DFT results

At the LAK on r2SCAN geometries level, a Ga atom (bonded to 4 O; 3.79 Å from the defect) at an O vacancy (charge +2; the missing O was bonded to 1 In, 2 Ga and 1 Zn; nearest metals In at 2.3 Å, Zn at 2.3 Å, Ga at 2.4 Å, Ga at 2.7 Å and Ga at 2.9 Å) in amorphous InGaZnO$_{4}$ (remark: such values missed their lab check; a learned potential made the glass; includes a lasting rearrangement of the glass) shows a quadrupole interaction constant C_Q of the ⁷¹Ga nucleus of -18.9 MHz.